Simulation summary

Q: What does r2SCAN+rVV10 give for a lone Zr atom on free-standing graphene with a triangular tetravacancy (central C and its three neighbours missing) singly H-terminated at its 6 rim sites (at its deepest site)?
A: The out-of-plane distance from the center plane of the sheet is 0.07 angstrom, the net atomic charge of Zr from Bader analysis is 1.44 e, the Hirshfeld magnetic moment of Zr is 0.14 Bohr magnetons, the net magnetic moment (spin) is 0 Bohr magnetons, the minimum Zr–H separation is 2.12 angstrom and the minimum Zr–C separation is 2.24 angstrom.

Q: What does PBE0-D3(BJ)//ωB97X-D3(BJ) give for the gas-phase ion-pair formation e⁻ + TeMe(SiH3) → TeMe⁻ + SiH3⁺ + e⁻ (remark: not checked against measurements)?
A: The minimum energy thermochemically required for the reaction at 0 K is 9.20 eV.

Task: estimate the binary-encounter-Bethe (BEB) theory on Hartree-Fock orbitals with an ωB97M-V threshold result for gaseous InEt2(hmds) (name: (bis(trimethylsilyl)amido)diethylindium (INCA-1)) (remark: not checked against measurements).
Answer: total electron-impact ionization cross section at 8 eV 0.0124 Å², total electron-impact ionization cross section at 10 eV 0.433 Å², total electron-impact ionization cross section at 12 eV 1.44 Å², total electron-impact ionization cross section at 15 eV 4.68 Å², total electron-impact ionization cross section at 20 eV 13.9 Å² and total electron-impact ionization cross section at 30 eV 27.1 Å²

Task: estimate the r2SCAN+rVV10//rev-vdW-DF2 result for atomic hydrogen adsorbed on the Mo(110) surface at a cyclopentadienyl precoverage of 2.3 nm⁻² (1.75 nm² cell) (remark: the same calculation in rev-vdW-DF2 missed its lab check on clean surfaces; the clean surface's cell may differ in width).
Answer: weakening of adsorption relative to the clean surface (positive if weaker) -0.03 eV

Task: estimate the r2SCAN+rVV10//rev-vdW-DF2 result for the reaction Rh(cod)* → Rh(cyclo[CH2CH2CHCHCH2CHCHCH])* + H* on Rh(111) precovered with 4.0 N per nm² (1.01 nm² cell, cod: 1,5-cyclooctadiene) (remark: this method puts whole depositions too far uphill; the slab's lower magnetic state isn't used).
Answer: energy of reaction with all species adsorbed separately 0.53 eV

Task: estimate the DFT-HSE06 result for the (V_O + C_O) complex in monoclinic zirconium dioxide (space group P21/c) (charge -1, spin 1/2, on the O site with 4 Zr at a mean 2.21 Å and the O site with 3 Zr at a mean 2.09 Å, about C1 symmetry, nucleus: O with 3 Zr at 2.04 to 2.16 Å, 3.79 Å from the atom with the most spin).
Answer: ¹⁷O isotropic hyperfine coupling constant -5.73 MHz, ¹⁷O axial hyperfine parameter b with A∥ = a + 2b -1.58 MHz, quadrupolar coupling constant χ of oxygen-17 0.95 MHz, EFG asymmetry parameter η 0.50, atomic spin population (Voronoi partitioning) 0.031 electrons and Ns↑ − Ns↓ in the atom's PAW sphere 0.001 electrons

Task: estimate the r2SCAN+rVV10 result for wurtzite AlN with Lu on 8.33% of the cation sites (stress-free, one quasi-random Al44Lu4N48 cell).
Answer: volume per cation 21.61 Å3, c/a ratio 1.587 and average internal parameter u 0.3842

Q: What does r2SCAN+rVV10 give for the reaction SiH2I2(g) → SiH2I* + I* (dissociative adsorption) at two bonded surface atoms (bare Ge and bare Ge) on otherwise H-covered Ge(110) (1.36 nm² cell)?
A: The Si-Ge bond length of the newly formed bond in the product is 2.40 angstrom and the I-Ge bond length of the newly formed bond in the product is 2.58 angstrom.

Task: estimate the rev-vdW-DF2 result for surface decomposition of CH3CH(CH3)O* to CH3C(CH3)O* + H* on the Si termination of TiSi2(111) in the C54 phase (remark: not checked against measurements).
Answer: energy of reaction with all species adsorbed separately 0.46 eV

Q: What does DFT-r2SCAN give for Cu substituting for Al at the Σ3 (112)[1-10] symmetric tilt grain boundary in L12 Al3Sc (1.22 solute atoms per nm²) (remark: the solute's site lies off the boundary plane)?
A: The nearest-neighbour Cu–Al spacing (minimum) is 2.56 angstrom, the nearest-neighbour Cu–Sc spacing (minimum) is 2.79 angstrom, the Bader charge of the Cu solute is -1.19 e and the additional expansion perpendicular to the boundary plane vs. the clean boundary is -0.06 angstrom.

Task: estimate the HSE06 + Boltzmann transport with a constant mean free path result for B33 TiNi (space group Cmcm) (r2SCAN structure, axes a < c < b) (remark: the same calculation in r2SCAN missed its lab check).
Answer: 295 K ordinary Hall coeff. (low field, B along a, − for electrons, + for holes) -5.66 ×10⁻¹⁰ m³/C, weak-field ordinary Hall coefficient at 295 K with the magnetic field along the b axis 1.49 ×10⁻¹⁰ m³/C, ordinary weak-field Hall coefficient at 295 K with the field along the c axis (negative for electron-like carriers) -5.16 ×10⁻¹⁰ m³/C and orientation-averaged normal Hall coefficient at 295 K (low field, negative for n-type conduction) -3.11 ×10⁻¹⁰ m³/C

Task: estimate the PBE0-D3(BJ) result for the gas-phase reaction GeCp2 + H2O → GeCp(OH) + CpH.
Answer: imaginary frequency of the transition state (absolute value) 1117 1/cm, RTS(O-H) for bond breaking 1.267 angstrom, RTS(Ge-C) for bond breaking 3.521 angstrom, d(C-H) of the forming bond in the transition state 1.379 angstrom and d(Ge-O) of the forming bond in the transition state 1.975 angstrom

Task: estimate the ωB97X-D3(BJ) result for the reactant complex of the gas-phase reaction Hf(CH3O)3Cp + HOSiH2OSiH2OH → Hf(OSiH2OSiH2OH)(CH3O)2Cp + CH3OH (singlet; second reactant: a molecular model of a pair of neighbouring silanols; surface modeled: silica).
Answer: H-O bond distance (bond that forms during the reaction) 3.03 angstrom and H-O MBO (bond formed on reaction) 0.00

Task: estimate the PBEsol ΔSCF on r2SCAN+rVV10 geometries result for a C atom (bonded to H and 2 C; one of 5 alike) of intact adsorbed benzaldehyde on amorphous Al2O3 with 7.2 OH groups/nm² (coverage 0.90 per nm²) (remark: its lab check passed, but had no case like this; one small patch, and a learned potential made the glass; the surface is metastable, as it has a lower form; less sure, as electrons probably drifted into a level that the hole pulls down).
Answer: C 1s XPS binding energy referred to the vacuum level of the surface before adsorption and calibrated to a single measured peak 290.64 eV

Q: What does DFT-r2SCAN give for an O atom (bonded to 3 Ga; 3.08 Å from the defect) at an O vacancy (charge +2; the missing O was bonded to 1 In, 1 Ga and 1 Zn; nearest metals In at 1.7 Å, Zn at 2.1 Å, Zn at 3.0 Å, Ga at 3.1 Å and Ga at 3.4 Å) in amorphous InGaZnO4 (remark: not checked against measurements; a learned potential made the glass; includes a lasting rearrangement of the glass; without the cell's charged background, about 0.2 eV higher per unit of positive charge; with the core hole its sign may differ)?
A: The initial-state O 1s core-level binding energy shift relative to the O average in the defect-free film is 0.40 eV and the initial-state O 1s core-level binding energy shift relative to the same atom in the defect-free structure is -0.34 eV.

Task: estimate the scalar-relativistic PBE0 result for an isolated pair of neutral He and Ba atoms (lowest electronic state found, head-on collision, by centre-of-mass energy) (remark: not checked against measurements).
Answer: distance of closest approach at 1000 eV 0.2951 angstrom and distance of closest approach at 3000 eV 0.1714 angstrom

Q: What does DFT-HSE06 give for a La_Zr center in ordered Hf0.5Zr0.5O2 (space group Pc) (polar orthorhombic phase, Hf and Zr in alternate (001) planes, charge +2, spin 3/2, about C1 symmetry, nucleus: Zr with 7 O at 2.01 to 2.26 Å, 2.2 Å from the atom with the most spin) (remark: a lower, rearranged state exists; the ground state is unsure; the defect's images may have set the spin's place; the isotropic part is numerically unsure by about 3 MHz; the isotropic part lacks core polarization)?
A: The isotropic hyperfine parameter a for zirconium-91 is 6.35 MHz.

Task: estimate the r2SCAN on r2SCAN+rVV10 geometries result for La on the Hf sublattice at the 180° domain boundary on (110) in polar orthorhombic Hf0.5Zr0.5O2 (Pca2_1, No. 29) (with the tetragonal pattern reversed and the polar layers in register, cations ordered in planes that alternate along c, charge -1, defect at (0.5, 0.5, 0) of the non-polar parent's cell, one defect per 74 Å² of wall, wall moving with oxygen crossing the cation plane) (remark: not checked against measurements; depends on the cell's width; uncorrected for its images' field, which can attract the wall).
Answer: activation energy for the domain wall to step through the defect (easier direction) 0.164 eV, ΔE‡ of the domain-wall step through the defect, harder direction 0.641 eV, highest overall energy barrier for domain-wall motion past the defect in the easier direction 0.603 eV and overall energy barrier for the domain wall to pass the defect, harder direction 0.679 eV

Q: What does DFT-r2SCAN give for an O atom (bonded to 2 Ga and 1 Zn; 3.63 Å from the defect) at an O vacancy (charge 0; the missing O was bonded to 1 In and 2 Ga; nearest metals Ga at 1.5 Å, Ga at 1.6 Å, In at 2.7 Å, Zn at 3.3 Å and In at 3.5 Å) in amorphous indium gallium zinc oxide with an atomic ratio of In:Ga:Zn = 1:3:2 (remark: not checked against measurements; a learned potential made the glass; with the core hole its sign may differ)?
A: The initial-state O 1s core-level binding energy shift relative to the O average in the defect-free film is 0.61 eV and the initial-state O 1s core-level binding energy shift relative to the same atom in the defect-free structure is -0.04 eV.

Task: estimate the rev-vdW-DF2//r2SCAN+rVV10 result for the reaction GeH4(g) → GeH3* + H* (dissociative adsorption) at the two atoms of one dimer (bare Si and bare Si) on otherwise H-terminated Si(001)-(2×1) (2.36 nm² cell) (remark: r2SCAN+rVV10 missed its lab check on barriers).
Answer: activation barrier from the adsorbed state 0.35 eV, transition state energy with respect to the isolated reactants 0.03 eV, activation energy for the back reaction 2.32 eV and overall activation energy, largest rise from any state to a later one 0.35 eV

Task: estimate the transition-state theory with Eckart tunneling on PBE0-D3(BJ)//ωB97X-D3(BJ) result for the gas-phase silylation Al(CH3)2Cl + SiH2Cl2 → Al(SiHCl2)(CH3)Cl + CH4 (remark: not checked against measurements).
Answer: log10 of the high-pressure-limit rate constant (cm³ molecule⁻¹ s⁻¹) at 100 °C -30.4, log10 of the high-pressure-limit rate constant (cm³ molecule⁻¹ s⁻¹) at 200 °C -27.2, log10 of the high-pressure-limit rate constant (cm³ molecule⁻¹ s⁻¹) at 300 °C -25.0 and log10 of the high-pressure-limit rate constant (cm³ molecule⁻¹ s⁻¹) at 400 °C -23.4

Task: estimate the DFT-PBEsol result for a V_Ir center in iridium (space group Fm-3m) (in a larger cell of 256 sites) (remark: the same calculation in r2SCAN missed its lab check on diffusion in compounds, but not in pure metals).
Answer: migration barrier Em 2.84 eV

Task: estimate the HSE06 on r2SCAN geometries result for an O atom (bonded to 3 In at 2.14 to 2.18 Å) in amorphous ternary oxide containing indium and gallium in a mole ratio of 3 to 1 (defect-free, quenched sample 4) (remark: such values missed their lab check; a learned potential made the glass).
Answer: ¹⁷O quadrupole coupling C_Q (eQV_zz/h) 5.18 MHz

Q: What does DFT-HSE06 give for B4LuRu (space group Pbam) (r2SCAN structure, axes c < a < b)?
A: The ρλ along the a axis at constant λ is 32.0 ×10⁻¹⁶ Ω m², the resistivity–mean free path product for transport along b, constant-λ approximation is 39.6 ×10⁻¹⁶ Ω m², the ρ₀λ product along c (constant mean free path approximation) is 39.8 ×10⁻¹⁶ Ω m² and the ρλ product (constant mean free path, from the direction-averaged conductivity) is 36.7 ×10⁻¹⁶ Ω m².